Calculated properties

SrSnI4 (space group C2/m) / Boltzmann equation in r²SCAN+rVV10 (remark: relaxed again to an a axis 7% shorter than its try's) / fractional contribution of intermode tunnelling to κ_ph at T = 300 K from the phonon Boltzmann equation in r2SCAN: 12.60 % / max/min LTC anisotropy at 300 K (DFT-r2SCAN + BTE): 2.95 / smallest principal value of the lattice thermal conductivity tensor at 300 K from the Boltzmann transport equation with r²SCAN: 0.32 W/m·K / mean relative phonon linewidth at 300 K (BTE, r2SCAN): 5.51 % / directionally averaged lattice thermal conductivity κ_L at 300 K from the r2SCAN phonon BTE: 0.68 W/m·K
Bi10Se3 (space group R-3m) / Boltzmann equation in r²SCAN+rVV10 / fractional contribution of intermode tunnelling to κ_ph at T = 300 K from the phonon Boltzmann equation in r2SCAN: 12.14 % / mean relative phonon linewidth at 300 K (BTE, r2SCAN): 2.81 %
Ba2B4Se13 (space group No. 14) / Boltzmann equation in r²SCAN / fractional contribution of intermode tunnelling to κ_ph at T = 300 K from the phonon Boltzmann equation in r2SCAN: 30.08 % / κ_ph anisotropy (most conductive over least conductive direction) at T = 300 K in r2SCAN: 1.97 / mean phonon Γ/ω (r2SCAN, 300 K): 2.2 %
CaIn10O16 (space group No. 160) / Boltzmann equation in r²SCAN / fractional contribution of intermode tunnelling to κ_ph at T = 300 K from the phonon Boltzmann equation in r2SCAN: 9.64 % / max/min LTC anisotropy at 300 K (DFT-r2SCAN + BTE): 1.10 / smallest principal value of the lattice thermal conductivity tensor at 300 K from the Boltzmann transport equation with r²SCAN: 5.32 W/m·K / mean relative phonon linewidth at 300 K (BTE, r2SCAN): 1.76 % / directionally averaged lattice thermal conductivity κ_L at 300 K from the r2SCAN phonon BTE: 5.69 W/m·K / direction-averaged κ_L (r2SCAN, 300 K, 20 nm grains): 2.06 W/m·K